compound	symmetry	case	method	remark	result
Al6P5As	#6	neutral V_Al (site 2 of 6), 24-atom host supercell, chemical potentials taken from the elemental phases	RPBE	doubtful: it includes the strain energy of another functional's geometry	formation energy E_f 4.56 eV
Ag3Zn	#12	-	PET-OMat-S (machine-learned potential)	-	arithmetic mean of the Voigt and Reuss shear moduli 23.62 GPa; E_Hill 65.06 GPa; Poisson's ratio from the Hill-averaged bulk and shear moduli 0.377; aggregate compressional wave velocity VP 3.561 km s⁻¹; transverse sound velocity vt of the polycrystalline aggregate 1.581 km s⁻¹; Debye temperature from elastic constants 206.2 K
Fe3Ni	#225	-	r2SCAN meta-GGA	-	bulk modulus B0 185 GPa
ordered Hf0.5Ti0.5Si2	#38	neutral V_Hf, 30-atom host supercell, chemical potentials taken from the elemental phases	MACE-MPA-0 (machine-learned potential)	-	formation energy E_f 3.52 eV
Cd2AsBr	P3m1	-	PET-OMat-S (machine-learned potential)	-	V/N 33.2 Å3/atom
Zr6CoAlSb	#189	-	DFT (PBEsol)	-	lattice constant a 7.832 Å; c 6.795 Å; crystal density 6.946 g/cm³; mean nearest-neighbour distance 2.754 Å; mean Al–neighbor distance (9 nearest neighbors) 2.930 Å
cobalt	#225	(001) surface, 19.1 Å thick film	DFT-LDA	-	magnetic moment 1.59 μB/atom
GeBiInTe4	#160	sheet, 2-layer	PBE+rVV10L	-	theoretical band gap 0.24 eV
C11b tungsten disilicide	-	(001) surface, 11.8 Å thick film	PW91	-	mean density of states in a window of roughly ±0.2 eV centred on EF 0.507 states/eV per atom
NiAg3	-	(111) film, thickness ~9 Å, Cu replacing the outermost Ag atoms	DFT (PBEsol)	doubtful	mean density of states in a window of roughly ±0.2 eV centred on EF 0.592 states/eV per atom
tungsten mononitride	#186	(10-10) surface, 10.0 Å thick film	RPBE	doubtful: it includes the strain energy of another functional's geometry	surface energy per unit area 0.58 J/m²
Fe6GaBi	P-6m2	neutral Fe vacancy (site 2 of 2), 24-atom cell	DFT (PBEsol)	-	mean density of states in a window of roughly ±0.4 eV centred on EF 0.825 states/eV per atom; spin polarization ratio near the Fermi energy -24.66 %; total spin moment ms of the cell 38.46 μ_B; largest local magnetic moment (spin contribution) 2.374 μ_B